- lithium pertechnetate [No. 63]: PET-OMat-S (machine-learned potential) (remark: without LO-TO splitting) highest zone-center phonon 931 cm-1
- Sn2Nb6As [No. 189]: PBEsol (remark: without LO-TO splitting) highest zone-center phonon 308 cm-1
- CdMn2SSe2 [Imm2]: MACE-MPA-0 (machine-learned potential) (remark: not the ground state; without LO-TO splitting) highest zone-center phonon 270 cm-1
- Pd2CoFe [No. 47]: SevenNet-l3i5 (machine-learned potential) (remark: without LO-TO splitting) highest zone-center phonon 270 cm-1
- SnScBr5 [No. 71]: PET-MAD-S 1.6 (machine-learned potential) (remark: without LO-TO splitting) highest zone-center phonon 218 cm-1
- ordered Cd0.5Hg0.25Zn0.25Se [No. 6]: Stillinger-Weber (force field) (remark: without LO-TO splitting) highest zone-center phonon 304 cm-1
- ZrIn4Te4 [No. 2]: PET-OMAD-S+D3(BJ) (machine-learned potential) (remark: without LO-TO splitting) highest zone-center phonon 199 cm-1
- Mo9Ta2 [No. 12]: EAM (force field) (remark: without LO-TO splitting) highest zone-center phonon 258 cm-1
- Tl2Ca6O [No. 225]: PBEsol (remark: without LO-TO splitting) highest zone-center phonon 293 cm-1
- Ag6Si [No. 123]: PET-OMat-S (machine-learned potential) (remark: without LO-TO splitting) highest zone-center phonon 256 cm-1
- Cu3AuPd [No. 15]: EAM (force field) (remark: without LO-TO splitting) highest zone-center phonon 221 cm-1
- TaLaMg2O6 [No. 148]: SevenNet-l3i5 (machine-learned potential) (remark: without LO-TO splitting) highest zone-center phonon 736 cm-1
- NbY3O7 [No. 62]: PBEsol (remark: without LO-TO splitting) highest zone-center phonon 886 cm-1
- Sn5CuCo4 [No. 123]: PBEsol (remark: without LO-TO splitting) highest zone-center phonon 184 cm-1
- NbMo [Pm-3m]: r²SCAN (remark: without LO-TO splitting) highest zone-center phonon 255 cm-1
- tribromofluoromethane [No. 62], external pressure of 6 GPa: rVV10 (remark: without LO-TO splitting) highest zone-center phonon 965 cm-1